Crystal & Symmetry & Functional & Result \\
\hline
ScRhGa & No. 187 & PET-MAD-S 1.6 (machine-learned potential) & elastic constant C44 35.94 GPa; Poisson's ratio (Hill average) 0.350; longitudinal speed of sound in a polycrystal 4.922 km/s; transverse speed of sound in a polycrystal 2.362 km/s; elastic Debye temperature 309.6 K \\
ordered HgSe$_{0.2}$Te$_{0.8}$ & No. 119 & Stillinger-Weber (force field) & elastic constant C44 18.32 GPa; Poisson's ratio (Hill average) 0.346; longitudinal speed of sound in a polycrystal 2.807 km/s; transverse speed of sound in a polycrystal 1.361 km/s; elastic Debye temperature 142.6 K \\
ordered Ti$_{0.75}$Hf$_{0.25}$Zn & No. 123 & MACE-MPA-0 (machine-learned potential) & elastic constant C44 97.55 GPa; Poisson's ratio (Hill average) 0.300 \\
CsRb$_2$Au$_3$P$_2$ & No. 166 & PET-OMAD-S+D3(BJ) (machine-learned potential) & elastic constant C44 13.09 GPa; Poisson's ratio (Hill average) 0.324; longitudinal speed of sound in a polycrystal 2.528 km/s; transverse speed of sound in a polycrystal 1.291 km/s; elastic Debye temperature 144.7 K \\
Zr$_2$Mo$_3$Ir & No. 166 & SevenNet-l3i5 (machine-learned potential) & elastic constant C44 44.52 GPa; Poisson's ratio (Hill average) 0.424; longitudinal speed of sound in a polycrystal 5.143 km/s; transverse speed of sound in a polycrystal 1.870 km/s; elastic Debye temperature 241.2 K \\
CsLaTeSe & No. 160 & PET-MAD-S 1.6 (machine-learned potential) & elastic constant C44 15.77 GPa; Poisson's ratio (Hill average) 0.258; longitudinal speed of sound in a polycrystal 3.168 km/s; transverse speed of sound in a polycrystal 1.809 km/s; elastic Debye temperature 175.5 K \\
CaHfSb$_2$ & No. 160 & MACE-MPA-0 (machine-learned potential) & elastic constant C44 35.63 GPa; Poisson's ratio (Hill average) 0.272; longitudinal speed of sound in a polycrystal 3.655 km/s; transverse speed of sound in a polycrystal 2.046 km/s; elastic Debye temperature 222.0 K \\
Ag$_2$HgSnS$_4$ & No. 121 & GGA-PBEsol & elastic constant C44 22.17 GPa; Poisson's ratio (Hill average) 0.386; longitudinal speed of sound in a polycrystal 3.783 km/s; transverse speed of sound in a polycrystal 1.632 km/s; elastic Debye temperature 190.6 K \\
Ti$_5$WSb$_2$ & No. 115 & PET-OMat-S (machine-learned potential) & elastic constant C44 35.89 GPa; Poisson's ratio (Hill average) 0.326 \\
BaHfSb2 & R-3m & PET-OMat-S (machine-learned potential) & elastic constant C44 41.01 GPa; Poisson's ratio (Hill average) 0.270; longitudinal speed of sound in a polycrystal 3.443 km/s; transverse speed of sound in a polycrystal 1.933 km/s; elastic Debye temperature 200.5 K \\
TiNb$_4$ & No. 166 & MACE-MPA-0 (machine-learned potential) & elastic constant C44 26.37 GPa; Poisson's ratio (Hill average) 0.460; longitudinal speed of sound in a polycrystal 4.525 km/s; transverse speed of sound in a polycrystal 1.229 km/s; elastic Debye temperature 159.0 K \\
TaRuAl & No. 189 & SevenNet-0 (machine-learned potential) & elastic constant C44 36.70 GPa; Poisson's ratio (Hill average) 0.414; longitudinal speed of sound in a polycrystal 4.617 km/s; transverse speed of sound in a polycrystal 1.772 km/s; elastic Debye temperature 238.4 K \\
Cd$_2$Hg$_2$ZnS$_5$ & No. 160 & Stillinger-Weber (force field) & elastic constant C44 28.91 GPa; Poisson's ratio (Hill average) 0.301; longitudinal speed of sound in a polycrystal 4.424 km/s; transverse speed of sound in a polycrystal 2.360 km/s; elastic Debye temperature 272.7 K \\
ZrCoZnIn & No. 216 & GGA-PBEsol & elastic constant C44 68.39 GPa; Poisson's ratio (Hill average) 0.358; longitudinal speed of sound in a polycrystal 4.772 km/s; transverse speed of sound in a polycrystal 2.245 km/s; elastic Debye temperature 299.6 K \\
ZrAuGe$_2$ & No. 123 & PET-OMAD-S (machine-learned potential) & elastic constant C44 49.28 GPa; Poisson's ratio (Hill average) 0.381 \\
RhPt2Mg3 & P4/mmm & MACE-MPA-0 (machine-learned potential) & elastic constant C44 77.78 GPa; Poisson's ratio (Hill average) 0.366 \\
ZrRhNiIn & No. 216 & GGA-PBEsol & elastic constant C44 72.79 GPa; Poisson's ratio (Hill average) 0.386; longitudinal speed of sound in a polycrystal 4.871 km/s; transverse speed of sound in a polycrystal 2.101 km/s; elastic Debye temperature 280.4 K \\
CaZrO3 & R-3 & PET-OMat-S (machine-learned potential) & elastic constant C44 51.80 GPa; Poisson's ratio (Hill average) 0.305; longitudinal speed of sound in a polycrystal 6.844 km/s; transverse speed of sound in a polycrystal 3.628 km/s; elastic Debye temperature 501.2 K \\
Ag2ZnSiSe4 & I-4 & PET-MAD-S 1.6 (machine-learned potential) & elastic constant C44 15.00 GPa; Poisson's ratio (Hill average) 0.381; longitudinal speed of sound in a polycrystal 3.671 km/s; transverse speed of sound in a polycrystal 1.608 km/s; elastic Debye temperature 187.1 K \\
MgAu$_2$ZnGa & No. 156 & PET-MAD-S 1.6 (machine-learned potential) & elastic constant C44 7.78 GPa; Poisson's ratio (Hill average) 0.388; longitudinal speed of sound in a polycrystal 3.314 km/s; transverse speed of sound in a polycrystal 1.419 km/s; elastic Debye temperature 181.3 K \\
In2AlNP2 & I-4m2 & GGA-PBEsol & elastic constant C44 51.21 GPa; Poisson's ratio (Hill average) 0.306; Vickers hardness (empirical estimate) 6.055 GPa; longitudinal speed of sound in a polycrystal 5.602 km/s; transverse speed of sound in a polycrystal 2.960 km/s; elastic Debye temperature 362.3 K \\
Ca$_2$CuZn$_3$ & No. 166 & MACE-MPA-0 (machine-learned potential) & elastic constant C44 25.59 GPa; Poisson's ratio (Hill average) 0.292; longitudinal speed of sound in a polycrystal 4.200 km/s; transverse speed of sound in a polycrystal 2.277 km/s; elastic Debye temperature 280.1 K \\
Ca$_2$PtH$_4$ & No. 139 & PET-OMat-S (machine-learned potential) & elastic constant C44 25.81 GPa; Poisson's ratio (Hill average) 0.240; longitudinal speed of sound in a polycrystal 4.212 km/s; transverse speed of sound in a polycrystal 2.464 km/s; elastic Debye temperature 351.4 K \\
ScZn$_2$SbS$_6$ & No. 146 & MACE-MPA-0 (machine-learned potential) & elastic constant C44 12.99 GPa; highest zone-centre vibration of the computed cell 297.3 cm⁻¹; Poisson's ratio (Hill average) 0.391; longitudinal speed of sound in a polycrystal 4.927 km/s; transverse speed of sound in a polycrystal 2.082 km/s; elastic Debye temperature 256.9 K \\